First-principles data

triclinic Li4FeWTe2O12 (#1) by r²SCAN+U shifted to the HSE06 gap -> refractive index at 589 nm in a direction 12° from the a axis 2.20, refractive index n at 23° from [010] (λ = 589 nm) 2.26, principal refractive index at 589 nm (axis inclined 21° to c) 2.37
cubic La3Pt6Zn2 (#229) by DFT (r2SCAN) -> average Bader volume per La atom 23.9 Å3, average Bader volume per Pt atom 21.1 Å3, average Bader volume per Zn atom 13.9 Å3
ZrPtCu (I4mm) by DFT (r2SCAN) -> interband imaginary permittivity ε″ at 0.5 eV 0.03, interband imaginary permittivity ε″ at 0.75 eV 1.4, interband imaginary permittivity ε″ at 1 eV 8.4, interband imaginary permittivity ε″ at 1.25 eV 19, interband imaginary permittivity ε″ at 1.5 eV 19, interband imaginary permittivity ε″ at 2 eV 17
monoclinic Ti2Ta2Mo (#12) by DFT (r2SCAN) -> average net Bader charge per Ti atom 0.95 e, average net Bader charge per Ta atom -0.39 e, average net Bader charge per Mo atom -1.12 e
monoclinic Li3ErSc2Se6 (#12) by DFT (r2SCAN) -> volume per atom 21.3 Å³ per atom
tetragonal Ni2Pd (#139) by DFT (r2SCAN) -> electronic density of states at the Fermi level N(EF) 1.00 per eV per atom
tetragonal RaAl2Sn2 (#139) by DFT (r2SCAN) -> formation energy -0.30 eV atom⁻¹
TaRhGe (Pnma) by DFT (r2SCAN) -> average Bader volume per Ta atom 14.4 Å3, average Bader volume per Rh atom 16.6 Å3, average Bader volume per Ge atom 14.6 Å3